- CH₃C(C)O on Rh(111): rev-vdW-DF2 closest C(ads)–Rh(surf) contact 1.95 Å, closest O(ads)–Rh(surf) contact 2.10 Å, largest C-C bond length inside the adsorbate 1.50 Å, adsorbate C–H bond length 1.10 Å, adsorbate C–O bond length 1.31 Å
- a-Al₂O₃ functionalized with OH at 7.2 groups/nm², F atom (in a molecule with no bond to the surface; bonded to C; one of 3 alike) of intact adsorbed CF3COOH, surface concentration Γ = 0.90 nm⁻²: r2SCAN+rVV10 (remark: one small patch, and a learned potential made the glass; the surface is metastable, as it has a lower form; at best metastable, as a reacted form is lower) d_F-C 1.35 Å, z − z(top heavy atom of the adsorbate-free surface) 0.3 Å
- zinc blende AlN with Li on 4.17% of the cation sites and V on 4.17% of the cation sites, stress-free, one quasi-random Al44Li2V2N48 cell: LDA (remark: not checked against measurements) a-axis lattice parameter 4.352 Å
- TaI₅ (tantalum(V) iodide) in Pnma, #62: rev-vdW-DF2 (remark: not checked against measurements) ΔGf(200 °C) from Ta(s) and I2(g, 1 bar), harmonic approximation -0.451 eV atom⁻¹, ΔGf(300 °C) from Ta(s) and I2(g, 1 bar), harmonic approximation -0.388 eV atom⁻¹, ΔGf(400 °C) from Ta(s) and I2(g, 1 bar), harmonic approximation -0.326 eV atom⁻¹
- a-InGaZnO (In:Ga:Zn = 3:2:1), O atom (bonded to 1 In, 2 Ga and 1 Zn; 3.70 Å from the defect) at an O vacancy holding one H (charge -1; as H on metal; the missing O was bonded to 2 In and 1 Zn; nearest metals In at 2.0 Å, Zn at 2.3 Å, In at 2.5 Å, Ga at 2.8 Å and Ga at 3.4 Å): r2SCAN (remark: such values missed their lab check; a learned potential made the glass; it may ionize in a larger cell; metals trap two of the electrons, and in HSE06 such forms are almost never as stable as charge +1) ¹⁷O quadrupolar coupling constant C_Q 3.34 MHz, electric field gradient asymmetry parameter 0.69
- gas-phase dissociation ZnMe(SiH3) → Zn(SiH3) + CH3: CCSD(T)//ωB97X-D3(BJ) (remark: not checked against measurements) bond dissociation energy at 0 K 3.12 eV
- amorphous SiOCN with 11 at.% H (Si₄₀O₄₀N₁₈C₁₀H₁₄ model), reaction Si-C + H2 → Si-H + H-C of one molecule with one Si-C bond, attack at the Si of one SiO3C1 unit, 1.98 Å bond picked for low final-state energy, leaving C attached to 2 H and 2 Si at 101°, 102° and 140° to this bond: PBE0-D3(BJ) on r2SCAN+rVV10 geometries (remark: the same calculation in r2SCAN+rVV10 missed its lab check on reaction energies; the glass is a bond-switching model) reaction energy ΔE referenced to the isolated molecule and the bare glass, negative if favorable -2.35 eV
- hydroxylated monoclinic HfO2(-111), with 2.3 terminal OH and 2.3 bridging OH per nm², band of the Hf-O stretch of O bonded to two Hf (mixed with the skeletal bend at Hf bonded to two Cl and two O; one mode per cell) at the reacting site after the step O-H* + O-HfCl3* → (O)2HfCl2* + HCl (earlier: HfCl4 binds at O-H and loses Cl as HCl), 1.3 nm² cell: rev-vdW-DF2 (remark: the product may have lower forms) average length of the stretching bonds 2.036 Å
- gas-phase dissociative ionization e⁻ + InMe2(vinyl) → InMe2⁺ + C2H3 + 2 e⁻: r2SCAN-D4//ωB97X-D3(BJ) (remark: not checked against measurements) thermodynamic threshold energy at 0 K 8.66 eV
- hexagonal boron nitride, Va_B-Hᵢ, at the measured lattice, charge -1, spin 1/2, about C2v symmetry, nucleus: B with 3 N at 1.44 to 1.45 Å, 3.78 Å from the atom with the most spin, mean of 2 alike: HSE06 (remark: in a test radical the isotropic part was over 25% off the all-electron value) isotropic ¹¹B hyperfine coupling constant 5.16 MHz, dipolar hyperfine coupling T of ¹¹B (A∥ = a_iso + 2T) 0.77 MHz
- a-InGaZnO₄ cooled at a rate of 3 × 10¹² K/s, In atom (bonded to 5 O; 3.03 Å from the defect) at interstitial H (charge +1; as a hydroxyl; nearest metals Ga at 2.3 Å, Ga at 2.7 Å, In at 2.8 Å, Zn at 2.9 Å and In at 3.0 Å): HSE06 on r2SCAN geometries (remark: such values missed their lab check, which had only other elements; a learned potential made the glass; includes a lasting rearrangement of the glass) ¹¹⁵In NQCC (C_Q) 138 MHz
- Si₄O₅N₂/Si(001) stack, N atom (bonded to 3 Si at 1.69 to 1.78 Å; 0.6 Å into the Si from the interface) in a stack: HSE06 ΔSCF (remark: atoms' shifts narrowly missed their lab check; one small model of the interface; includes this model's interface dipole) N 1s core-electron binding energy shift (ΔCEBE), with the a-Si₄O₅N₂ interior average set to zero -0.91 eV
- bare Mo(110) versus amorphous Si₃N₄ with 4.3 NH₂ and 4.3 NH per nm², initial uptake of Mo(CO)6 after the inhibitor trimethoxy(phenyl)silane (100 Pa; a full layer wherever it stays), P_prec = 10 Pa: transition-state theory on optB88-vdW//r2SCAN+rVV10 (no better than guessing on published processes) (remark: r2SCAN+rVV10 missed its lab check on sticking probabilities; first steps on ideal surfaces, not a film's selectivity; one patch of a glass that a learned potential made; the slab has a lower form; this approach missed its lab check on selectivity; uptake on Mo(110) is rough) log10(R_Mo(110)/R_Si₃N₄) for uptake at 150 °C 10.4, log10(R_Mo(110)/R_Si₃N₄) for uptake at 250 °C 9.2, log10(R_Mo(110)/R_Si₃N₄) for uptake at 350 °C 8.4
- aqueous B-N scission with HF₂⁻ as the etching species (B(OH)₂-NHSiH₃ cluster for SiBN), associative pathway, 3 additional explicit waters, etchant concentration 1 mol/L: PBE0-D3(BJ)/SMD//B3LYP-D4 (remark: this method missed its lab check) Gibbs free energy of the product complex relative to the separated reactants at 25 °C 7.4 kJ/mol
- HfO₂ (polar orthorhombic, No. 29) doped with Y and Ta on 6.25% and 6.25% of the cation sites respectively, (001) thin film under +2% epitaxial strain, equal biaxial, one Hf₂₈Y₂Ta₂O₆₄ SQS supercell, single-domain, Cartesian 1 along the longest lattice vector of the polar cell, 3 along +P with fluorite as the zero of polarization: LDA (remark: not checked against measurements) d33,f along the film normal -5.87 pm/V
- the gas-phase dissociation Nb(O)H3 → NbH3 + O: r2SCAN-D4//ωB97X-D3(BJ) (remark: not checked against measurements; a structure keeps a stray imaginary mode) bond dissociation energy at 0 K 8.04 eV